{"compound": "a-InGaZnO4 (cooling rate 270 K/ps)", "system": "Ga atom (bonded to 4 O; 3.28 Å from the defect) at interstitial H (charge -1; as a hydroxyl; nearest metals Ga at 2.4 Å, In at 2.6 Å, In at 2.6 Å, Zn at 3.0 Å and Ga at 3.2 Å)", "method": "r2SCAN meta-GGA", "remark": "not checked against measurements; a learned potential made the glass; it may ionize in a larger cell; metals trap two of the electrons, and in HSE06 such forms are almost never as stable as charge +1; includes a lasting rearrangement of the glass; without the cell's charged background, about 0.2 eV higher per unit of positive charge; with the core hole its sign may differ", "initial-state Ga 1s core-level binding energy shift relative to the Ga average in the defect-free film [eV]": -0.33, "Ga 1s binding energy shift without final-state effects, relative to the same atom in the absence of the defect [eV]": -0.02}